{"formula": "Y3IrAg2", "sg": "P-3m1", "xc": "r2SCAN", "density of states within about 0.2 eV of the Fermi level [states/eV per atom]": 0.657}
{"formula": "NbAu4", "sg": "I4/mmm, no. 139", "xc": "r2SCAN+SOC", "density of states within about 0.2 eV of the Fermi level [states/eV per atom]": 0.478}
{"formula": "Pt3Ni2Al(0 1 0)", "sg": "Cmmm, no. 65", "case": "17.4 Å film", "xc": "r2SCAN", "density of states within about 0.2 eV of the Fermi level [states/eV per atom]": 0.779, "spin polarisation near the Fermi level [%]": -60.33, "largest spin moment on one atom [μB]": 1.167}
{"formula": "WRu3CoSi5(1 1 0)", "sg": "P4mm, no. 99", "case": "6.2 Å film", "xc": "HSE06", "density of states within about 0.2 eV of the Fermi level [states/eV per atom]": 0.416}
{"formula": "Nb2CrRu(1 1 0)", "sg": "P4/mmm, no. 123", "case": "6.6 Å film", "xc": "r2SCAN", "density of states within about 0.2 eV of the Fermi level [states/eV per atom]": 0.697, "spin polarisation near the Fermi level [%]": -20.58, "largest spin moment on one atom [μB]": 2.992}
{"formula": "Sr2Cu", "case": "(110) film, about 8 Å thick, with Au for the outermost Cu", "xc": "PBEsol", "density of states within about 0.2 eV of the Fermi level [states/eV per atom]": 1.064}
{"formula": "IrZnGa(10-10)", "sg": "P-62m, no. 189", "case": "20.5 Å film", "xc": "EV93", "density of states within about 0.2 eV of the Fermi level [states/eV per atom]": 0.396}
{"formula": "ZrPd2Au", "sg": "I4/mmm", "case": "(100) surface, 4.0 Å film", "xc": "SCAN+rVV10", "density of states within about 0.2 eV of the Fermi level [states/eV per atom]": 0.987}